Simulation summary

According to GGA-PBEsol, a 2D sheet of vanadium(IV) selenide (VSe₂) (on the lattice of SnSe2) has an electronic DOS in a window of about ±0.2 eV centered on the Fermi energy of 1.315 states/eV per atom, an electron spin polarization in an energy window around EF of 88.02 % and a largest on-site spin moment of 1.385 μ_B.
At the vdW-DF-cx level, NbNi3 (space group Pmmn) (+1.2% biaxial strain in the (010) plane) shows an electronic DOS in a window of about ±0.2 eV centered on the Fermi energy of 0.660 states/eV per atom, a strain energy per atom of 4.542 meV per atom and a mean biaxial stress (tension positive) of 4.879 GPa.
At the r²SCAN level, Re1 W1 (space group Cmmm) (+1% biaxial strain in the (100) plane) shows an electronic DOS in a window of about ±0.2 eV centered on the Fermi energy of 0.767 states/eV per atom, an average Fermi velocity of 7.217 10⁵ m/s, a strain energy per atom of 4.652 meV per atom and a mean biaxial stress (tension positive) of 4.767 GPa.
At the GGA-PBEsol level, Ta2AuAg (space group Pmmm) shows an electronic DOS in a window of about ±0.2 eV centered on the Fermi energy of 0.778 states/eV per atom and an average Fermi velocity of 4.832 10⁵ m/s.
At the GGA-PBE level, B8 Cr1 W1 (space group C2/m) (+3.6% biaxial strain in the (001) plane, other dimensions held) shows an electronic DOS in a window of about ±0.2 eV centered on the Fermi energy of 0.138 states/eV per atom, a strain energy per atom of 41.29 meV per atom and a mean biaxial stress (tension positive) of 21.29 GPa.
At the r²SCAN level, titanium (Ti) (space group Im-3m) shows an electronic DOS in a window of about ±0.2 eV centered on the Fermi energy of 2.224 states/eV per atom and an average Fermi velocity of 3.014 10⁵ m/s.
According to GGA-PBE, In3 Sb1 (space group Fm-3m) has an electronic DOS in a window of about ±0.2 eV centered on the Fermi energy of 0.491 states/eV per atom and an average Fermi velocity of 10.58 10⁵ m/s.
At the r²SCAN level, Au1 Cu1 Ni4 Sn2 (space group R-3m) (+4.5% biaxial strain in the (0001) plane) shows an electronic DOS in a window of about ±0.2 eV centered on the Fermi energy of 0.521 states/eV per atom.
At the DFT-LDA level, Ru3Co2Ga5 (space group R-3m) (+1.5% biaxial strain in the (0001) plane) (remark: doubtful) shows an electronic DOS in a window of about ±0.2 eV centered on the Fermi energy of 0.621 states/eV per atom.
According to r2SCAN+rVV10, Al2 In1 (space group I4/mmm) has an electronic DOS in a window of about ±0.2 eV centered on the Fermi energy of 0.416 states/eV per atom.
According to GGA-PBEsol, Co1 Fe2 Rh1 (space group Cmmm) has an electronic DOS in a window of about ±0.2 eV centered on the Fermi energy of 0.943 states/eV per atom, an electron spin polarization in an energy window around EF of -64.91 % and a largest on-site spin moment of 2.909 μ_B.
According to GGA-PBE, BaRu2SnO6 (space group P4/mmm) (at 8 GPa) (remark: doubtful: the k-mesh, or the interpolation on it, may be too coarse) has an electronic DOS in a window of about ±0.2 eV centered on the Fermi energy of 0.721 states/eV per atom.
According to DFT-LDA, a 2D sheet of P5 Sn1 has an electronic DOS in a window of about ±0.2 eV centered on the Fermi energy of 0.374 states/eV per atom.
According to rev-vdW-DF2, Mo1 Se2 Ta1 Te2 (space group P3m1) has an electronic DOS in a window of about ±0.2 eV centered on the Fermi energy of 0.546 states/eV per atom.
At the WC level, In4AlPSb4 (space group P4mm) shows an electronic DOS in a window of about ±0.2 eV centered on the Fermi energy of 0.452 states/eV per atom.
According to DFT-LDA, InBNSb (space group R3m) has an electronic DOS in a window of about ±0.2 eV centered on the Fermi energy of 0.128 states/eV per atom, a G_VRH of 50.18 GPa, an E_Hill of 129.1 GPa, an elastic tensor component C11 of 185.5 GPa, an elastic tensor component C12 of 67.58 GPa and an elastic tensor component C13 of 42.14 GPa.